Calculated properties

| Compound | System | Method | Remark | Offset of the highest occupied level from that of the polar Pca2_1 phase, aligned at the anions [eV] | Lowest unoccupied level relative to that of the polar Pca21 phase, aligned at the anions [eV] |
|---|---|---|---|---|---|
| tetragonal (P42/nmc) ZrO2 with Y on 3.12% of the cation sites and Ta on 3.12% of the cation sites | stress-free, one quasi-random Zr30YTaO64 cell | HSE06 on r2SCAN+rVV10 geometries | not checked against measurements | -0.19 | 0.13 |
| vacancy-compensated N-doped Hf0.5Zr0.5O2 (monoclinic, P21/c) with 9.38% N on anion sites and 4.69% vacancies on O sites | zero external stress, random alloy modelled by one Hf16Zr16O55N6 SQS | HSE06 on r2SCAN+rVV10 geometries | not checked against measurements; a more distorted form of the stress-free polar phase is lower | -0.03 | 0.20 |
| sub-stoichiometric tetragonal ZrO2 (P42/nmc) with 4.69% uncompensated vacancies on O sites | no applied stress or strain, modeled with a Zr32O61 cell | HSE06 on r2SCAN+rVV10 geometries | not checked against measurements | 0.62 | 0.18 |
| Dy-substituted Pbca HfO2 (antipolar orthorhombic), Dy/(all cations) = 18.8%, compensating O vacancy site fraction = 4.69% | zero external stress, random alloy modelled by one Hf26Dy6O61 SQS | HSE06 on r2SCAN+rVV10 geometries | not checked against measurements; the polar phase is strongly distorted; a more distorted form of the stress-free antipolar phase is lower; 4f levels left out | -0.13 | -0.08 |
| non-polar orthorhombic (Pbcn) Hf0.5Zr0.5O2 with Al on 3.12% of the cation sites and Ta on 3.12% of the cation sites | stress-free, one quasi-random Hf15Zr15AlTaO64 cell | HSE06 on r2SCAN+rVV10 geometries | not checked against measurements | -0.35 | 0.17 |
| Y-doped monoclinic HfO2 (P21/c) with Y on 6.25% of cation sites and charge-compensating vacancies on 1.56% of O sites | zero external stress, random alloy modelled by one Hf30Y2O63 SQS | HSE06 on r2SCAN+rVV10 geometries | not checked against measurements | 0.02 | 0.18 |
| monoclinic HfO2 (P21/c) missing 4.69% of its O atoms, with the resulting vacancies uncompensated | no applied stress or strain, modeled with a Hf32O61 cell | HSE06 on r2SCAN+rVV10 geometries | not checked against measurements | 0.27 | 0.27 |
| non-polar orthorhombic (Pbcn) HfO2 with Y on 6.25% of the cation sites, compensating vacancies on 1.56% of the O sites and uncompensated vacancies on 3.12% of the O sites | zero external stress, random alloy modelled by one Hf30Y2O61 SQS | HSE06 on r2SCAN+rVV10 geometries | not checked against measurements; an electronic state is unsure | 0.03 | -0.05 |
| Zn-substituted Pbca ZrO2 (antipolar orthorhombic), Zn/(all cations) = 9.38%, compensating O vacancy site fraction = 4.69% | zero external stress, random alloy modelled by one Zr29Zn3O61 SQS | HSE06 on r2SCAN+rVV10 geometries | not checked against measurements | -0.09 | -0.15 |
| monoclinic (P21/c) HfO2 with Gd on 6.25% and Ce on 3.12% of cation sites and compensating vacancies on 1.56% of O sites | zero external stress, random alloy modelled by one Hf29Gd2CeO63 SQS | HSE06 on r2SCAN+rVV10 geometries | not checked against measurements; 4f levels left out | 0.04 | 0.07 |
| Si-doped monoclinic ZrO2 (P21/c) with 6.25% of cation sites substituted | zero external stress, random alloy modelled by one Zr30Si2O64 SQS | HSE06 on r2SCAN+rVV10 geometries | not checked against measurements | -0.05 | -0.08 |
| nonpolar orthorhombic Pbcn polymorph of HfO2 at an Ga cation fraction of 18.8% and a compensating O-vacancy site fraction of 4.69% | zero external stress, random alloy modelled by one Hf26Ga6O61 SQS | HSE06 on r2SCAN+rVV10 geometries | not checked against measurements | -0.30 | -0.44 |